{"compound": "Pd₂Au₈Ag intermetallic", "space_group": "No. 12", "method": "DFT-PBEsol", "minimum optical phonon frequency ω_min at the Γ point (imaginary modes negative) [cm-1]": 65.18}
{"compound": "SrPdAgSi₂ (strontium palladium silver silicide)", "space_group": "No. 119", "method": "PET-OMat-S (machine-learned potential)", "minimum optical phonon frequency ω_min at the Γ point (imaginary modes negative) [cm-1]": 88.58}
{"compound": "Mn₂Co₃Ge (manganese cobalt germanide)", "space_group": "No. 164", "method": "DFT-PBEsol", "minimum optical phonon frequency ω_min at the Γ point (imaginary modes negative) [cm-1]": 102.7}
{"compound": "HfTa₂Al₂ intermetallic", "space_group": "No. 127", "method": "MACE-MPA-0 (machine-learned potential)", "minimum optical phonon frequency ω_min at the Γ point (imaginary modes negative) [cm-1]": 59.08}
{"compound": "ScPdP (scandium palladium phosphide)", "space_group": "No. 189", "method": "PET-OMAD-S (machine-learned potential)", "minimum optical phonon frequency ω_min at the Γ point (imaginary modes negative) [cm-1]": 86.48}
{"compound": "TaCo₂Ni intermetallic", "space_group": "No. 166", "method": "MACE-MPA-0 (machine-learned potential)", "minimum optical phonon frequency ω_min at the Γ point (imaginary modes negative) [cm-1]": 90.94}
{"compound": "Y₂RhZn₆ intermetallic", "space_group": "No. 164", "method": "SevenNet-0 (machine-learned potential)", "minimum optical phonon frequency ω_min at the Γ point (imaginary modes negative) [cm-1]": 37.12}
{"compound": "NaZr₂AsTe₂", "space_group": "No. 166", "method": "PET-OMat-S (machine-learned potential)", "minimum optical phonon frequency ω_min at the Γ point (imaginary modes negative) [cm-1]": 75.31}